Compound; Space group; System; Functional; Result
Rb3Ge4; Immm; -; DFT-r2SCAN; bulk elastic modulus 22 GPa
NiGeSi(100) surface; F-43m; spin-unpolarized; RPBE; work function Φ 4.52 eV